DFT results

We ran r2SCAN meta-GGA on Al2O6RbTa (R-3, #148) (temperature: 300) and found that its lattice contribution to the thermal conductivity at 300 K, maximized over direction (Boltzmann equation, r2SCAN functional) is 5.14 W/m-K, its lattice thermal conductivity along the least conductive direction at 300 K (r2SCAN) is 1.43 W/m-K, its maximum-to-minimum directional phonon thermal conductivity ratio at 300 K from the r²SCAN functional is 3.6, its mean κ_lat at 300 K with no phonon–isotope scattering (r2SCAN phonon BTE) is 3.92 W/m-K, its mean relative phonon linewidth at 300 K (r2SCAN) is 2.5 % and its fraction of the phonon thermal conductivity carried by interband tunneling at 300 K (r2SCAN BTE) is 6 %. We ran r2SCAN meta-GGA on Mg2PbP2 (P-3m1) (temperature: 300) and found that its lattice contribution to the thermal conductivity at 300 K, maximized over direction (Boltzmann equation, r2SCAN functional) is 1.95 W/m-K, its mean κ_lat at 300 K with no phonon–isotope scattering (r2SCAN phonon BTE) is 1.75 W/m-K, its 4ph scattering rate Γ_4ph normalised by the total rate for heat-carrying modes at 300 K (BTE with r2SCAN force constants) is 26 % and its MFP below which phonons contribute 50% of κ_lat at 300 K (r²SCAN, BTE) is 3.6 nm.